Calculated properties

RuO4/Ru(10-11) / RPBE//rev-vdW-DF2 (remark: the same calculation in rev-vdW-DF2 missed its lab check; some starts fell apart, so it may be short-lived) / adsorption energy (negative values indicate binding) -4.37 eV / formation energy relative to Ru(s), H2O(g) and H2(g) 1.61 eV
Si, nitrogen interstitial defect, spin-polarized, total moment 0 μB at charge state +1 and 1 μB at charge state 0 / DD-r2SCAN (remark: other motions may carry the capture; such barriers missed their lab check, and real ones can be far lower) / Marcus-theory energy barrier to electron capture, initial charge +1 0.68 eV
amorphous InGaZnO4 with a low mass density of 5.53 g cm⁻³, H atom (neighbours In at 1.78 Å (which has 3 O); nearest O at 2.73 and 2.77 Å) at an O vacancy holding one H (charge 0; as H on metal; the missing O was bonded to 4 In; nearest metals In at 2.1 Å, In at 2.2 Å, In at 2.6 Å, In at 2.7 Å and Ga at 3.6 Å) / r2SCAN (remark: not checked against measurements; a learned potential made the glass; this form is never the stable one in HSE06) / ¹H isotropic hyperfine coupling constant 70.2 MHz / principal ¹H hyperfine coupling constant of least magnitude 68.8 MHz / ¹H hyperfine interaction along the principal axis of second-strongest coupling 69.7 MHz / principal ¹H hyperfine coupling constant of greatest magnitude 72.1 MHz
an O vacancy with added S near the interface of amorphous Al2O3 on amorphous InGaZn4O7, 0.2 Å into the amorphous Al2O3 from interface 1 / HSE06 (remark: one site in one model) / total spin magnetization in charge state +4 0.00 μB / nearest-neighbor distance of the S atom, to O, charge state +4 1.573 Å / intrinsic atomic orbital charge, S atom, q = +4 0.82 e
Si–O bond cleavage by H3PO4 in the low-k organosilicate cluster model Si(CH3)3-OSiH3 in aqueous solution, 3 additional explicit water molecules, 1 M etchant, direct pathway without adduct formation / LC-ωPBE-D3(BJ)/SMD//B3LYP-D4 (remark: this method missed its lab check; the change with temperature is unreliable) / base-10 logarithm of the per-bond Eyring rate in s⁻¹ at 80 °C and an etchant concentration of 1 mol L⁻¹ -4.1 / base-10 logarithm of the per-bond Eyring rate in s⁻¹ at 160 °C and an etchant concentration of 1 mol L⁻¹ -2.8
O6Pb2TiZr [R3m], substitutional tungsten on the lead site, Wyckoff 3a site, 9-fold coordinated by O, mean neighbour distance 2.77 Å / DD-RSH-CAM (remark: a further charge may be stable) / most positive stable charge 4 e / lowest stable charge state -4 e
baddeleyite-type HfO2, substitutional selenium on the oxygen site, O site type: 3 × Hf at mean 2.08 Å, spin polarization 0 μB at q = 0 and 1 μB at q = -1 / HSE06 (remark: the host also self-traps holes; such values missed their lab check) / PL band width W(0 K) for hole capture by the -1 state 0.50 eV
the Ti adatom on Si/Ti-terminated C49 TiSi2(130), ideal cut, lowest-energy termination / RPBE (remark: not checked against measurements; its lowest form is Ti on Si's site plus Si adatom; uses lower magnetic states in which it wasn't relaxed; this ideal face wouldn't be stable in equilibrium) / effective formation energy at 300 °C relative to the stoichiometric bulk crystal 1.48 eV
Σ19 (331)[1-10] symmetric tilt grain boundary in diamond-cubic Ge / HSE06 (remark: from thin grains and few k-points, so it can be tenths of an eV off) / computed band gap 0.62 eV / EHO − E_VBM(bulk) -0.10 eV / lowest unoccupied level relative to the bulk conduction band minimum -0.20 eV
an isolated pair of neutral N and Co atoms, lowest electronic state found, head-on collision, by centre-of-mass energy / scalar-relativistic r2SCAN (remark: not checked against measurements; r2SCAN's free Co atom has a configuration that isn't the lowest in CCSD(T)) / apsis of the collision at 1 eV 1.230 Å / apsis of the collision at 3 eV 1.174 Å / apsis of the collision at 10 eV 1.058 Å / apsis of the collision at 30 eV 0.898 Å / apsis of the collision at 100 eV 0.702 Å / apsis of the collision at 300 eV 0.536 Å
bare Cu(111) slab, reaction Ru(EtCp)2 → Ru(EtCp)* + EtCp* (Ru(EtCp)2 = bis(ethylcyclopentadienyl)ruthenium) at a full inhibitor layer of aniline (bound by aniline → C6H6N* + ½ H2; 5.4 per nm²), at a gas pressure of 10 Pa, in a 1.48 nm² simulation cell / transition-state theory on optB88-vdW//r2SCAN+rVV10 (remark: not checked against measurements; a surface atom is drawn up, over an unknown barrier; from a constrained structure, not a true saddle; with estimated vibrations) / log10 of the surface reaction rate constant relative to the adsorbed state, k in s⁻¹, T = 250 °C -17.4
polar orthorhombic (Pca21) ZrO2 with Al on 3.12% of the cation sites, Gd on 3.12% of the cation sites and compensating vacancies on 1.56% of the O sites, stress-free, one quasi-random Zr30AlGdO63 cell / HSE06 (remark: not checked against measurements) / average high-frequency dielectric constant ε∞ 4.58
gas-phase reaction In(NEtMe) → In + NEtMe / a collision-limit estimate on CCSD(T)//PBE0-D3(BJ) (remark: not checked against measurements; spin-orbit coupling is treated only roughly) / log10 of an upper bound on the high-pressure rate constant in s⁻¹ at 200 °C -10.6 / log10 of an upper bound on the high-pressure rate constant in s⁻¹ at 300 °C -5.9 / log10 of an upper bound on the high-pressure rate constant in s⁻¹ at 400 °C -2.6
dissociation of SiH2N(CH3)2* into SiHN(CH3)2* and H* on Si-terminated hexagonal MoSi2(10-11) / optB88-vdW//rev-vdW-DF2 (remark: the same calculation in rev-vdW-DF2 missed its lab check; the surface itself rearranges) / activation energy from the adsorbed reactant 0.05 eV
rutile GeO2, substitutional gallium on the germanium site, charge -1, atom: Ge with 6 O at 1.85 to 1.92 Å, 2.9 Å from the defect / PBEsol ΔSCF on r2SCAN geometries (remark: such values missed their lab check) / ΔEB(Ge 2p) relative to the perfect crystal -0.44 eV
uncovered Mo(110) surface, reaction OMe* → O* + CH3* (ligand's decomposition on a metal; following MeOH → OMe* + H), periodic surface cell, 1.12 nm² / r2SCAN+rVV10 (remark: a structure isn't fully relaxed) / Bader charge of the reacting C atom at the transition state -0.01 e / Bader charge of the reacting O atom at the transition state -1.06 e
double-layer GaSe with no interlayer rotation at the halfway point of the slip between AbbA BccB and AbbA CaaC stacking orders, registry given bottom first, anions in caps / HSE06-D3(BJ) on r2SCAN+rVV10 geometries (remark: not checked against measurements; sensitive to the layer spacing, which this method didn't relax) / E − E(AbbA BccB) 21.89 meV per unit cell
the gas-phase dissociative electron attachment e⁻ + CuCl(N2) → Cu(N2) + Cl⁻ / r2SCAN-D4//ωB97X-D3(BJ) (remark: not checked against measurements; a ligand is only loosely held, with no true bond) / thermochemical onset at 0 K 1.63 eV
gas-phase dissociative ionization e⁻ + ZrCl(NMe2)2 → Zr(NMe2)2 + Cl⁺ + 2 e⁻ / r2SCAN-D4//ωB97X-D3(BJ) (remark: not checked against measurements; a ground state's spin is unsure) / thermochemical onset at 0 K 18.52 eV
tetragonal (P42/nmc) ZrO2, clamped to the polar phase's (101) plane at -1% biaxial strain, in its own lowest orientation / r2SCAN (remark: not checked against measurements) / average high-frequency dielectric constant ε∞ 5.07
atomic Co adsorbed on Si-terminated CoSi2(111) / r2SCAN+rVV10//rev-vdW-DF2 (remark: the same calculation in rev-vdW-DF2 missed its lab check) / formation energy relative to Co(s) -0.29 eV
methylated amorphous SiO2 with 2.8 Si-CH3/nm² and 1.4 OH/nm² (model of SiOCH), H2O adsorbed on a full inhibitor layer of butylphosphonic acid (bound by BuPO3H2 + OH* → PC4H10O3* + H2O; 0.7 per nm²), simulation cell cross-section 1.45 nm² / HSE06-D3(BJ)//r2SCAN+rVV10 (remark: r2SCAN+rVV10 missed its lab check on layers' densities and losses; one patch of a glass that a learned potential made; the slab may have a lower form) / molecular adsorption energy (negative if bound) -0.50 eV
Al3Lu [Pm-3m], carbon interstitial defect / PBEsol (remark: not checked against measurements) / formation energy relative to the most stable C site in the extreme Al-rich limit, where a native defect has zero formation energy 0.00 eV / formation energy relative to the most stable C site in the extreme Lu-rich limit, where a native defect has zero formation energy 0.00 eV / ΔEf relative to the most stable C site (midpoint chemical potentials) 0.00 eV
cubic AlP, substitutional arsenic on the phosphorus site, charge q = 0, n_def = 1×10²⁰ cm⁻³ / HSE06 (partly with r2SCAN force constants) + T-matrix and Boltzmann transport (remark: the same calculation in r2SCAN missed its lab check) / mode-averaged phonon scattering rate at 1 THz due solely to defect-induced mass disorder 0.098 ns⁻¹ / mode-averaged phonon scattering rate at 1.5 THz due solely to defect-induced mass disorder 0.61 ns⁻¹ / mode-averaged phonon scattering rate at 2 THz due solely to defect-induced mass disorder 2.7 ns⁻¹ / mode-averaged phonon scattering rate at 3 THz due solely to defect-induced mass disorder 46 ns⁻¹ / mode-averaged phonon scattering rate at 4 THz due solely to defect-induced mass disorder 57 ns⁻¹ / mode-averaged phonon scattering rate at 6 THz due solely to defect-induced mass disorder 30 ns⁻¹
the reaction Rh(CH2CHCH2)3* → Rh(CH2CHCH2)2* + CH2CHCH2* on Rh(111) precovered with 10.2 O per nm², 1.57 nm² cell / harmonic transition-state theory on RPBE//rev-vdW-DF2 (remark: the path may rise further; only an estimate, as no saddle converged; may be too fast, as any rise to the separated fragments isn't counted; the reactant is unbound in this method, so this means little) / decadic logarithm of the forward rate coefficient in s⁻¹ at 200 °C 11.4 / decadic logarithm of the forward rate coefficient in s⁻¹ at 300 °C 11.5 / decadic logarithm of the forward rate coefficient in s⁻¹ at 400 °C 11.7
free-standing 1T-ZrS2 monolayer with Ti at the Zr site / HSE06 (remark: a charge is only barely stable) / equilibrium charge state at midgap 0.00 e / stable charge state, max. 2 e / most negative stable charge state -1 e
transition state of the gas-phase reaction HfCp2Cl2 + Si(OH)(CH3)(OSiH3)2 → Hf(OSi(CH3)(OSiH3)2)CpCl2 + CpH, singlet path; second reactant: a molecular model of a silanol beside a methyl; surface modeled: a low-k organosilicate / ωB97X-D3(BJ) / d(H–C) of the forming bond 1.37 Å / MBO of the forming H–C bond 0.53
a-In–Ga–Zn–O with cation ratio In:Ga:Zn = 1:3:6, O atom (bonded to 3 Ga at 1.87 to 1.93 Å), quenched structure 2, no defects / r2SCAN (remark: such values missed their lab check; a learned potential made the glass) / electric quadrupole coupling constant C_Q of the O-17 nucleus 5.20 MHz / EFG asymmetry parameter η 0.72
AlRu [Pm-3m], [001] step on the (110) surface, unreconstructed monolayer-high step on vicinal (210) with 6.3 Å wide terraces, second most favorable edge termination in PBEsol at the midpoint of the chemical potential range, 8-fold Ru as its least coordinated atom, Al-deficient by 0.5 atoms per step repeat compared with bulk plus terraces / PBEsol (remark: such dipoles came out smaller than the few measured ones) / step dipole moment per repeat unit (positive when it reduces the work function) 0.151 D
hydrolysis of the Si–H bond of the silicon cluster model SiH(SiH3)2-H in water, extra explicit H2O: 2, medium: pure water, mechanism: direct with no adduct / r2SCAN-D4/SMD//B3LYP-D4 (remark: this method missed its lab check; the change with temperature is unreliable) / log10 of the Eyring rate constant per bond (s⁻¹) in pure water at 80 °C -6.3 / log10 of the Eyring rate constant per bond (s⁻¹) in pure water at 160 °C -4.4
gaseous Ir(Me-amd)(cod), name: (1,5-cyclooctadiene)(N,N'-dimethylacetamidinato)iridium / B2GP-PLYP-D3(BJ)//ωB97X-D3(BJ) (remark: not checked against measurements; more diffuse functions might bind the anion more; the ion is at best metastable) / anion vertical detachment energy 0.22 eV
reaction Hf(N(CH3)2)2(NH2)* → Hf(N(CH3)2)(NH2)* + N(CH3)2* on Hf/N-terminated HfN(100) / harmonic transition-state theory on RPBE//rev-vdW-DF2 (remark: the program warned about an electronic state) / decadic logarithm of the forward rate coefficient in s⁻¹ at 200 °C 5.5 / decadic logarithm of the forward rate coefficient in s⁻¹ at 300 °C 6.9 / decadic logarithm of the forward rate coefficient in s⁻¹ at 400 °C 7.8 / log10 of the reverse rate constant in s⁻¹ at 300 °C, per site at unit coverages 2.8